Calculations on the carbon recoil atom in SiC (space group P63mc) (4H polytype, PKA on one of the inequivalent sites with 4 Si nearest neighbors, 192-atom supercell at 0 K, recoil along [-1 0.52 0.48 0.73], 45° from the direction to a bonded neighbor, impact parameter 0.9 Å with the Si atom 4.3 Å ahead, single trajectory at a PKA energy of 27.1 eV) with r2SCAN molecular dynamics yield an excess potential energy over the defect-free crystal at t = 2.16 fs of 2.30 eV, an excess potential energy over the defect-free crystal at t = 3.24 fs of 4.74 eV, an excess potential energy over the defect-free crystal at t = 4.94 fs of 8.16 eV, an excess potential energy over the defect-free crystal at t = 7.43 fs of 9.40 eV, an excess potential energy over the defect-free crystal at t = 10.85 fs of 12.06 eV and an excess potential energy over the defect-free crystal at t = 16.37 fs of 16.56 eV.
With r2SCAN molecular dynamics, we obtain for the boron recoil atom in BN (space group F-43m) (one 74 eV recoil event along [0.34 0.92 -1] in a 184-atom cell at 0 K, 4-fold coordinated by N, launched 49° from the vector to a bonded neighbour, initial line of flight passing 0.6 Å from the B atom 2.5 Å ahead) an excess potential energy over the defect-free crystal at t = 22.65 fs of 46.32 eV, an excess potential energy over the defect-free crystal at t = 34.66 fs of 53.49 eV, an excess potential energy over the defect-free crystal at t = 51.6 fs of 38.84 eV, an excess potential energy over the defect-free crystal at t = 75.95 fs of 43.78 eV, an excess potential energy over the defect-free crystal at t = 115.38 fs of 35.66 eV and an excess potential energy over the defect-free crystal at t = 171.25 fs of 29.48 eV.
With PBEsol on r2SCAN geometries, we obtain for a recoiling S atom in WS2 (2H polytype, bonded to 3 W, 150-atom cell at 0 K, at r2SCAN+rVV10's lattice, kicked along [-0.11 -0.89 1 -0.55], 104° from pointing at a bonded neighbour, on a line that passes 1.1 Å from the S atom 4.7 Å ahead, one trajectory after a recoil of 15.7 eV) (remark: not checked against measurements) a highest potential energy of any trajectory frame, referenced to the ideal crystal of 11.54 eV.
Calculations on the molybdenum recoil atom in MoS2 (2H polytype, coordination 6 to S, 150-atom box at 0 K, r2SCAN+rVV10-relaxed lattice, recoil direction about 3° from [10-10], 65° away from a neighbour bond, impact parameter 1.4 Å relative to the Mo atom 2.8 Å ahead, single 51.4 eV recoil trajectory) with r²SCAN (remark: not checked against measurements) yield a highest potential energy of any trajectory frame, referenced to the ideal crystal of 41.30 eV.
With RPBE on r2SCAN geometries, we obtain for the tellurium recoil atom in Sb2Te3 (tetradymite structure, recoil atom with 6 Sb bonds, 140-atom supercell at 0 K, r2SCAN+rVV10 equilibrium lattice, kicked along [0.07 -1 0.93 0.13], 47° off the nearest bond, line of flight 1.9 Å from the Te atom 4.0 Å ahead, one trajectory, recoil energy 13.1 eV) (remark: not checked against measurements) a highest potential energy of any trajectory frame, referenced to the ideal crystal of 8.96 eV.